compound, space group, system, method, remark, result
ferroelectric LiNbO3, R3c, Au on Li's site, r²SCAN with HSE06 band edges, -, "no-phonon line energy for hole trapping by the defect in charge state +1 2.61 eV; relaxation energy E_rel (hole capture, initial charge +1) 1.19 eV; average phonon energy ⟨ħω⟩ for hole trapping at a defect of charge +1 52 meV; Huang–Rhys factor S (lower bound, hole capture, q = +1) 22.9; classical barrier for nonradiative hole capture in charge state +1 0.42 eV; emission bandwidth at 300 K for hole capture by a center of charge +1 0.67 eV"
zinc-blende cadmium(II) telluride, F-43m, Re replacing Cd (Re(Cd)), HSE06, a charge may not be stable, ZPL position for electron capture by a center of charge +2 1.36 eV; E_rel (e⁻ capture at q = +2) 0.18 eV; mean phonon energy ħω for electron capture at q = +2 16 meV; lower bound on the electron–phonon coupling strength (Huang–Rhys S) for electron capture at defect charge +2 10.9; classical electron capture barrier ΔEb (initial charge +2) 1.99 eV; luminescence peak if a centre of charge +2 captures an electron radiatively 1.19 eV
hafnium orthosilicate (HfSiO4), I4_1/amd, Gd replacing Hf (Gd(Hf)), DD-RSH-CAM, a lower state may be missing; a charge may not be stable; this method missed its lab check on levels, ZPL position for electron capture by a center of charge 0 7.43 eV; E_rel (e⁻ capture at q = 0) 1.44 eV; mean phonon energy ħω for electron capture at q = 0 77 meV; lower bound on the electron–phonon coupling strength (Huang–Rhys S) for electron capture at defect charge 0 18.8; classical electron capture barrier ΔEb (initial charge 0) 6.22 eV; luminescence peak if a centre of charge 0 captures an electron radiatively 5.99 eV
stibnite antimony(III) sulfide, -, "Hf replacing Sb (Hf(Sb)), Wyckoff position 4c, coordinated by 5 S at an average distance of 2.70 Å", r²SCAN+rVV10 with HSE06 band edges, this method missed its lab check on levels, "no-phonon line energy for hole trapping by the defect in charge state -1 1.35 eV; relaxation energy E_rel (hole capture, initial charge -1) 0.66 eV; classical barrier for nonradiative hole capture in charge state -1 0.18 eV"
InAl3P4, P-43m, "Pd on Al's site, an ordered alloy", r²SCAN with HSE06 band edges, -, ZPL position for electron capture by a center of charge 0 1.25 eV; E_rel (e⁻ capture at q = 0) 0.21 eV; mean phonon energy ħω for electron capture at q = 0 34 meV; lower bound on the electron–phonon coupling strength (Huang–Rhys S) for electron capture at defect charge 0 6.3; classical electron capture barrier ΔEb (initial charge 0) 1.27 eV; full width at half maximum of the emission band at 300 K for electron capture at charge 0 0.26 eV
InAl3As4, P-43m, "interstitial C, an ordered alloy", HSE06, a lower state may be missing; this method missed its lab check on levels, ZPL position for electron capture by a center of charge +1 1.27 eV; E_rel (e⁻ capture at q = +1) 0.46 eV; luminescence peak if a centre of charge +1 captures an electron radiatively 0.80 eV; full width at half maximum of the emission band at 300 K for electron capture at charge +1 0.38 eV
Mg1 O2 Zn1, Pmc2_1, "Cr replacing Zn (Cr(Zn)), ordered alloy", r²SCAN with HSE06 band edges, an unsure finite-size correction; this method missed its lab check on levels, "no-phonon line energy for hole trapping by the defect in charge state +1 1.97 eV; relaxation energy E_rel (hole capture, initial charge +1) 1.21 eV; average phonon energy ⟨ħω⟩ for hole trapping at a defect of charge +1 68 meV; Huang–Rhys factor S (lower bound, hole capture, q = +1) 17.9; classical barrier for nonradiative hole capture in charge state +1 0.12 eV; emission bandwidth at 300 K for hole capture by a center of charge +1 0.73 eV"
dizinc stannate (Zn2SnO4), P4_122, interstitial Ag (Ag(i)), r²SCAN with HSE06 band edges, a lower state may be missing, ZPL position for electron capture by a center of charge +2 2.13 eV; E_rel (e⁻ capture at q = +2) 0.81 eV; full width at half maximum of the emission band at 300 K for electron capture at charge +2 0.57 eV
cristobalite-like GeSe2, I-42d, Cu on Ge's site, r²SCAN+rVV10 with HSE06 band edges, this method missed its lab check on levels, "no-phonon line energy for hole trapping by the defect in charge state -2 1.29 eV; relaxation energy E_rel (hole capture, initial charge -2) 0.20 eV; classical barrier for nonradiative hole capture in charge state -2 1.46 eV"
monoclinic arsenic(III) selenide, -, "Co replacing As (Co(As)), site 4e (3 × Se, mean bond length 2.42 Å)", r²SCAN+rVV10 with HSE06 band edges, this method missed its lab check on levels, ZPL position for electron capture by a center of charge 0 1.30 eV; E_rel (e⁻ capture at q = 0) 0.23 eV; mean phonon energy ħω for electron capture at q = 0 19 meV; lower bound on the electron–phonon coupling strength (Huang–Rhys S) for electron capture at defect charge 0 12.1; classical electron capture barrier ΔEb (initial charge 0) 1.21 eV; full width at half maximum of the emission band at 300 K for electron capture at charge 0 0.27 eV
rhombohedral lanthanum aluminum oxide, -, Rh replacing Al (Rh(Al)), HSE06, -, ZPL position for electron capture by a center of charge +1 4.03 eV; E_rel (e⁻ capture at q = +1) 0.87 eV; mean phonon energy ħω for electron capture at q = +1 82 meV; lower bound on the electron–phonon coupling strength (Huang–Rhys S) for electron capture at defect charge +1 10.6; classical electron capture barrier ΔEb (initial charge +1) 2.89 eV; luminescence peak if a centre of charge +1 captures an electron radiatively 3.16 eV
alpha-Ge, -, Ce on Ge's site, HSE06, an unsure finite-size correction; a charge may not be stable; not converged with the cell's size; this method missed its lab check on levels, ZPL position for electron capture by a center of charge 0 0.51 eV; E_rel (e⁻ capture at q = 0) 0.27 eV; mean phonon energy ħω for electron capture at q = 0 15 meV; lower bound on the electron–phonon coupling strength (Huang–Rhys S) for electron capture at defect charge 0 17.9; classical electron capture barrier ΔEb (initial charge 0) 0.05 eV
lead zirconate titanate 50/50 (Pb2ZrTiO6), R3m, Pd replacing Zr (Pd(Zr)), r²SCAN with HSE06 band edges, -, ZPL position for electron capture by a center of charge 0 2.04 eV; E_rel (e⁻ capture at q = 0) 1.21 eV; mean phonon energy ħω for electron capture at q = 0 63 meV; classical electron capture barrier ΔEb (initial charge 0) 0.14 eV; full width at half maximum of the emission band at 300 K for electron capture at charge 0 0.71 eV
MgZnSe2, P-4m2, "Bi on Mg's site, an ordered alloy", HSE06, a lower state may be missing, "no-phonon line energy for hole trapping by the defect in charge state 0 2.32 eV; relaxation energy E_rel (hole capture, initial charge 0) 0.81 eV; average phonon energy ⟨ħω⟩ for hole trapping at a defect of charge 0 15 meV; Huang–Rhys factor S (lower bound, hole capture, q = 0) 52.7; classical barrier for nonradiative hole capture in charge state 0 0.70 eV; free-to-bound emission peak (radiative hole capture, initial q = 0) 1.51 eV"
YAG (yttrium aluminum garnet), -, Ni replacing Y (Ni(Y)), r²SCAN with HSE06 band edges, this method missed its lab check on levels, ZPL position for electron capture by a center of charge 0 4.44 eV; E_rel (e⁻ capture at q = 0) 0.82 eV; mean phonon energy ħω for electron capture at q = 0 68 meV; lower bound on the electron–phonon coupling strength (Huang–Rhys S) for electron capture at defect charge 0 12.0; classical electron capture barrier ΔEb (initial charge 0) 4.02 eV; full width at half maximum of the emission band at 300 K for electron capture at charge 0 0.60 eV
Ge4 S3 Se1, P-1, "Ta replacing Ge (Ta(Ge)), ordered-alloy cell, site 2i, S coordination number 3, mean interatomic distance to these S atoms 2.44 Å", r²SCAN+rVV10 with HSE06 band edges, -, ZPL position for electron capture by a center of charge +1 0.92 eV; E_rel (e⁻ capture at q = +1) 0.20 eV; mean phonon energy ħω for electron capture at q = +1 22 meV; lower bound on the electron–phonon coupling strength (Huang–Rhys S) for electron capture at defect charge +1 9.2; classical electron capture barrier ΔEb (initial charge +1) 0.64 eV; full width at half maximum of the emission band at 300 K for electron capture at charge +1 0.25 eV
Al3 N4 Y1, Cm, "vanadium replacing Al, alloy with ordered site occupancy, 2a crystallographic site with 4 adjacent nitrogen atoms, 1.95 Å away on average", r²SCAN with HSE06 band edges, this method missed its lab check on levels, ZPL position for electron capture by a center of charge +2 2.08 eV; E_rel (e⁻ capture at q = +2) 0.66 eV; mean phonon energy ħω for electron capture at q = +2 88 meV; lower bound on the electron–phonon coupling strength (Huang–Rhys S) for electron capture at defect charge +2 7.5; classical electron capture barrier ΔEb (initial charge +2) 0.77 eV; full width at half maximum of the emission band at 300 K for electron capture at charge +2 0.58 eV
Al1 In1 P2, P-4m2, Pd replacing Al (Pd(Al)), HSE06, -, ZPL position for electron capture by a center of charge 0 1.51 eV; E_rel (e⁻ capture at q = 0) 0.18 eV; mean phonon energy ħω for electron capture at q = 0 34 meV; lower bound on the electron–phonon coupling strength (Huang–Rhys S) for electron capture at defect charge 0 5.3; classical electron capture barrier ΔEb (initial charge 0) 2.39 eV; luminescence peak if a centre of charge 0 captures an electron radiatively 1.32 eV
2H-WS2, P63/mmc, interstitial Mo, DD-RSH-CAM, a lower state may be missing; this method missed its lab check on levels, ZPL position for electron capture by a center of charge +2 1.16 eV; E_rel (e⁻ capture at q = +2) 0.07 eV; luminescence peak if a centre of charge +2 captures an electron radiatively 1.08 eV; full width at half maximum of the emission band at 300 K for electron capture at charge +2 0.14 eV
orthorhombic antimony(III) selenide, Pnma, interstitial Zn (Zn(i)), r²SCAN+rVV10 with HSE06 band edges, a lower state may be missing, ZPL position for electron capture by a center of charge +1 0.93 eV; E_rel (e⁻ capture at q = +1) 0.69 eV
Al1 As8 Ga7, F-43m, "Pb replacing Al (Pb(Al)), ordered alloy", DD-RSH-CAM, this method missed its lab check on levels, "no-phonon line energy for hole trapping by the defect in charge state 0 1.50 eV; relaxation energy E_rel (hole capture, initial charge 0) 0.15 eV; average phonon energy ⟨ħω⟩ for hole trapping at a defect of charge 0 26 meV; Huang–Rhys factor S (lower bound, hole capture, q = 0) 5.9; classical barrier for nonradiative hole capture in charge state 0 2.97 eV; free-to-bound emission peak (radiative hole capture, initial q = 0) 1.34 eV"
ScAl7N8, Cm, "Au on Sc's site, an ordered alloy", r²SCAN with HSE06 band edges, -, ZPL position for electron capture by a center of charge 0 2.89 eV; E_rel (e⁻ capture at q = 0) 0.49 eV; mean phonon energy ħω for electron capture at q = 0 81 meV; classical electron capture barrier ΔEb (initial charge 0) 2.96 eV; full width at half maximum of the emission band at 300 K for electron capture at charge 0 0.49 eV
Mg1 Se8 Zn7, F-43m, "interstitial As (As(i)), ordered alloy", HSE06, a lower state may be missing; a charge may not be stable; this method missed its lab check on levels, "no-phonon line energy for hole trapping by the defect in charge state 0 1.53 eV; relaxation energy E_rel (hole capture, initial charge 0) 0.98 eV; free-to-bound emission peak (radiative hole capture, initial q = 0) 0.55 eV; emission bandwidth at 300 K for hole capture by a center of charge 0 0.53 eV"
Al3 Ga1 P4, P-43m, "Mn replacing Ga (Mn(Ga)), ordered alloy", DD-RSH-CAM, a charge may not be stable; this method missed its lab check on levels, ZPL position for electron capture by a center of charge 0 2.04 eV; E_rel (e⁻ capture at q = 0) 0.20 eV; mean phonon energy ħω for electron capture at q = 0 39 meV; lower bound on the electron–phonon coupling strength (Huang–Rhys S) for electron capture at defect charge 0 5.2; classical electron capture barrier ΔEb (initial charge 0) 4.21 eV; luminescence peak if a centre of charge 0 captures an electron radiatively 1.84 eV
tetragonal perovskite barium titanium oxide, -, Ir replacing Ba (Ir(Ba)), HSE06, the perfect host is probably unstable at 0 K; a charge may not be stable, ZPL position for electron capture by a center of charge +2 2.04 eV; E_rel (e⁻ capture at q = +2) 0.95 eV; mean phonon energy ħω for electron capture at q = +2 70 meV; lower bound on the electron–phonon coupling strength (Huang–Rhys S) for electron capture at defect charge +2 13.6; classical electron capture barrier ΔEb (initial charge +2) 0.31 eV; luminescence peak if a centre of charge +2 captures an electron radiatively 1.08 eV
paratellurite (tellurium(IV) oxide), -, Mn replacing Te (Mn(Te)), DD-RSH-CAM, this method missed its lab check on levels, ZPL position for electron capture by a center of charge -1 3.09 eV; E_rel (e⁻ capture at q = -1) 1.63 eV; mean phonon energy ħω for electron capture at q = -1 76 meV; lower bound on the electron–phonon coupling strength (Huang–Rhys S) for electron capture at defect charge -1 21.3; classical electron capture barrier ΔEb (initial charge -1) 0.33 eV; luminescence peak if a centre of charge -1 captures an electron radiatively 1.46 eV
Al1 Ga3 P4, P-43m, "Co replacing Ga (Co(Ga)), ordered alloy", r²SCAN with HSE06 band edges, this method missed its lab check on levels, ZPL position for electron capture by a center of charge 0 1.69 eV; E_rel (e⁻ capture at q = 0) 0.27 eV; mean phonon energy ħω for electron capture at q = 0 36 meV; lower bound on the electron–phonon coupling strength (Huang–Rhys S) for electron capture at defect charge 0 7.5; classical electron capture barrier ΔEb (initial charge 0) 1.83 eV; full width at half maximum of the emission band at 300 K for electron capture at charge 0 0.30 eV
lead zirconium oxide (PbZrO3), Pbam, "S replacing O (S(O)), site 4f (2 Zr neighbours, ⟨d⟩ = 2.05 Å)", r²SCAN with HSE06 band edges, an unsure finite-size correction; a lower state may be missing, ZPL position for electron capture by a center of charge +6 2.71 eV; E_rel (e⁻ capture at q = +6) 1.11 eV; mean phonon energy ħω for electron capture at q = +6 47 meV; classical electron capture barrier ΔEb (initial charge +6) 0.58 eV; full width at half maximum of the emission band at 300 K for electron capture at charge +6 0.63 eV
zirconium orthosilicate (ZrSiO4), I4_1/amd, Ag replacing Si (Ag(Si)), DD-RSH-CAM, -, ZPL position for electron capture by a center of charge -1 4.66 eV; E_rel (e⁻ capture at q = -1) 1.02 eV; mean phonon energy ħω for electron capture at q = -1 88 meV; lower bound on the electron–phonon coupling strength (Huang–Rhys S) for electron capture at defect charge -1 11.6; classical electron capture barrier ΔEb (initial charge -1) 3.26 eV; luminescence peak if a centre of charge -1 captures an electron radiatively 3.64 eV
Al2 As1 Sb1, P-4m2, "Li replacing Al (Li(Al)), ordered alloy", DD-RSH-CAM, -, "no-phonon line energy for hole trapping by the defect in charge state -2 0.77 eV; relaxation energy E_rel (hole capture, initial charge -2) 0.19 eV; average phonon energy ⟨ħω⟩ for hole trapping at a defect of charge -2 37 meV; Huang–Rhys factor S (lower bound, hole capture, q = -2) 5.1; classical barrier for nonradiative hole capture in charge state -2 0.45 eV; free-to-bound emission peak (radiative hole capture, initial q = -2) 0.59 eV"
zinc-blende AlP, F-43m, Ir on Al's site, r²SCAN with HSE06 band edges, -, ZPL position for electron capture by a center of charge +1 1.14 eV; E_rel (e⁻ capture at q = +1) 0.27 eV; mean phonon energy ħω for electron capture at q = +1 37 meV; lower bound on the electron–phonon coupling strength (Huang–Rhys S) for electron capture at defect charge +1 7.3; classical electron capture barrier ΔEb (initial charge +1) 0.70 eV; full width at half maximum of the emission band at 300 K for electron capture at charge +1 0.30 eV
Mg1 Se4 Zn3, P-43m, "interstitial Ta (Ta(i)), ordered alloy", r²SCAN with HSE06 band edges, a lower state may be missing, "no-phonon line energy for hole trapping by the defect in charge state +1 1.96 eV; relaxation energy E_rel (hole capture, initial charge +1) 0.67 eV; average phonon energy ⟨ħω⟩ for hole trapping at a defect of charge +1 17 meV; Huang–Rhys factor S (lower bound, hole capture, q = +1) 39.1; classical barrier for nonradiative hole capture in charge state +1 0.62 eV; emission bandwidth at 300 K for hole capture by a center of charge +1 0.45 eV"